## ZB InP, potassium on the indium site (KIn), q = -2, with off-site relaxation of the potassium atom
HSE06 results
interatomic distance from K to each of its 3 nearest P among the neighbours of K and of its original site: 2.93 angstrom
K–P stretching force constant for the 3 nearest P atoms among the neighbors of K and of its initial site: 3.0 eV/Å²
d(K–P) for the 4th closest P atom among the neighbours of K and of its initial site: 2.97 angstrom
radial force constant for the 4th shortest K–P contact (counting P atoms neighbouring K or its unrelaxed site): 2.9 eV/Å²